Computed values

When the (010) AuSn4Sb3 surface (No. 31) (8.0 Å thick film) is calculated with r2SCAN, the valence band maximum below the vacuum level is 4.76 eV.
When an isolated sheet of VSn2PtS8 (No. 8) (1 layer thick) is calculated with rVV10 (remark: doubtful), the valence band maximum below the vacuum level is 5.98 eV.
When the (010) CuVO3 surface (No. 8) (11.0 Å thick film) is calculated with PBEsol, the valence band maximum below the vacuum level is 4.72 eV.
When the (11-20) MoZnInF6 surface (No. 149) (5.5 Å thick film) is calculated with r2SCAN+rVV10, the valence band maximum below the vacuum level is 5.06 eV.
We ran PBEsol on the (110) surface of HfV2O6 (C2/m) (9.7 Å film) and found that its valence band maximum below the vacuum level is 4.58 eV.
We ran r2SCAN on a (001) film of CaMgF4 (about 8 Å thick (on the ordered crystal's own axes), with H for the outermost F) and found that its valence band maximum below the vacuum level is 5.80 eV.
When the (100) surface of Mg2Zn3SSe4 (Imm2) (8.0 Å film) is calculated with LDA, the valence band maximum below the vacuum level is 6.12 eV.
When the (11-20) Sr3SSe2 surface (No. 164) (10.8 Å thick film) is calculated with WC, the valence band maximum below the vacuum level is 4.04 eV.
When the (010) Rb2PdO2 surface (No. 36) (16.8 Å thick film) is calculated with PBEsol, the valence band maximum below the vacuum level is 1.82 eV.
We ran LDA on an isolated sheet of ZnAs2F12 (No. 2) (1 layer thick) and found that its valence band maximum below the vacuum level is 10.57 eV.
We ran rev-vdW-DF2 on the (010) Ba6PtS5 surface (No. 12) (20.1 Å thick film) and found that its valence band maximum below the vacuum level is 4.00 eV.
When an isolated sheet of Ga3TeSeS (No. 8) (1 layer thick) is calculated with PBEsol+D3(BJ) (remark: doubtful), the valence band maximum below the vacuum level is 5.25 eV.
We ran SOGGA on the (100) CaTaNO2 surface (No. 140) (8.1 Å thick film) and found that its valence band maximum below the vacuum level is 4.87 eV.
We ran PBEsol on the (010) Ti2N2O surface (No. 36) (6.0 Å thick film) and found that its valence band maximum below the vacuum level is 4.83 eV.
We ran HISS on a (001) film of Sr2SbBr (about 10 Å thick ({100} on the underlying cubic axes), with As for the outermost Sb) and found that its valence band maximum below the vacuum level is 3.95 eV.
We ran HSEsol+SOC on the (010) surface of BaO3 (Aea2) (3.6 Å film) and found that its valence band maximum below the vacuum level is 5.15 eV.
When the (010) lanthanum indate surface (No. 11) (4.1 Å thick film) is calculated with HISS+SOC, the valence band maximum below the vacuum level is 6.82 eV.
We ran PBEsol+D3(BJ) on an isolated sheet of C3NH5Br and found that its valence band maximum below the vacuum level is 6.73 eV.
When the (001) IrAsTe surface (No. 198) (15.4 Å thick film) is calculated with r2SCAN+rVV10, the valence band maximum below the vacuum level is 5.10 eV.
When the (110) CaGaI3 surface (No. 12) (19.4 Å thick film) is calculated with r2SCAN, the valence band maximum below the vacuum level is 6.05 eV.
We ran HSE06 on the (11-20) Ba2H3I surface (No. 164) (8.9 Å thick film) and found that its valence band maximum below the vacuum level is 4.42 eV.
When the (11-20) KLiS surface (No. 194) (4.2 Å thick film) is calculated with HSE06, the valence band maximum below the vacuum level is 4.23 eV.
When the (010) RbSbS2 surface (No. 2) (9.2 Å thick film) is calculated with r2SCAN, the valence band maximum below the vacuum level is 5.14 eV.
When the (010) Ca2CrNbO6 surface (No. 14) (11.0 Å thick film) is calculated with r2SCAN (remark: not the ground state), the valence band maximum below the vacuum level is 4.73 eV.